First-principles data

| compound | space group | case | theory | density of states within about 0.2 eV of the Fermi level [states/eV per atom] |
|---|---|---|---|---|
| NbW2Mo | F-43m | (110) surface, 6.7 Å film | TASK | 0.868 |